{"compound": "SnGe₅Si₂", "space_group": "Cmm2, no. 35", "method": "vdW-DF2", "D(E) averaged from about 0.2 eV below to about 0.2 eV above E_F [states/eV per atom]": 0.062}
{"compound": "CaPtSiN", "space_group": "P4/nmm", "method": "PBEsol", "lowest zone-center optical phonon frequency (negative if imaginary) [cm⁻¹]": 75.88, "ρ_ab (phonon-limited, 300 K) [μΩ·cm]": 29.37, "c-axis electron-phonon resistivity at 300 K [μΩ·cm]": 45.47, "EPC constant λ": 0.384, "electron MFP at 300 K [nm]": 8.664}
{"compound": "CuPd₃Fe₂", "space_group": "P4/mmm, no. 123", "method": "PBEsol", "ΔE_f [eV per atom]": -0.1}
{"compound": "HgCs₂ClBr₃", "space_group": "Immm, no. 71", "system": "(100)-plane biaxial strain: +1%", "method": "r2SCAN+rVV10+SOC", "V/N [Å3/atom]": 38}
{"compound": "VLiNa₂S₂Se₂", "space_group": "P2, no. 3", "method": "HSE06", "remark": "doubtful: it includes the strain energy of another functional's geometry", "ΔE_f [eV per atom]": -1.1}
{"compound": "FeCa₂O₃", "space_group": "P-3m1, no. 164", "method": "r2SCAN+rVV10", "ΔE_f [eV per atom]": -2.6}
{"compound": "MnScGe", "space_group": "P-62m, no. 189", "method": "r²SCAN", "D(E) averaged from about 0.4 eV below to about 0.4 eV above E_F [states/eV per atom]": 0.641, "spin polarization ratio near the Fermi energy [%]": -33.77, "largest local magnetic moment (spin contribution) [μB]": 3.787}
{"compound": "YAgSeS", "space_group": "P3m1", "system": "+0.5% biaxial strain in the (0001) plane", "method": "PBEsol", "E(ε) − E(0) [meV atom⁻¹]": 0.389, "avg. in-plane stress (+ = tension) [GPa]": 0.526}
{"compound": "Al₄Ba₂Si₃As", "space_group": "P-4m2, no. 115", "method": "PBEsol", "V/N [Å3/atom]": 22}
{"compound": "Al₅N₂PAs₂", "space_group": "R3m, no. 160", "method": "HSE06", "theoretical electronic band gap [eV]": 0.0}
{"compound": "Al₂CuPt₃", "space_group": "P3m1, no. 156", "system": "(0001)-plane biaxial strain: +3.6%", "method": "rMS-RPBEl", "D(E) averaged from about 0.2 eV below to about 0.2 eV above E_F [states/eV per atom]": 0.512, "E(ε) − E(0) [meV atom⁻¹]": 28.18, "avg. in-plane stress (+ = tension) [GPa]": 8.112}
{"compound": "cuprous oxide", "space_group": "Fm-3m, no. 225", "method": "HSE06", "D(E) averaged from about 0.2 eV below to about 0.2 eV above E_F [states/eV per atom]": 0.615, "average Fermi velocity [10⁵ m/s]": 1.108}
{"compound": "GaCu₃", "space_group": "Fm-3m, no. 225", "method": "HISS", "lowest zone-center optical phonon frequency (negative if imaginary) [cm⁻¹]": 151.7}
{"compound": "Au2SiSe3", "space_group": "Cc", "method": "PBEsol", "remark": "without LO-TO splitting", "top zone-centre optical mode [cm⁻¹]": 432}
{"compound": "ZnBe₃SeTe₃", "space_group": "Pm, no. 6", "system": "under biaxial strain of +2% in the (100) plane, other dimensions fixed", "method": "PBEsol", "remark": "without LO-TO splitting", "top zone-centre optical mode [cm⁻¹]": 501}
{"compound": "In5GaAlAsSb6", "space_group": "Cm", "method": "PBEsol", "V/N [Å3/atom]": 32}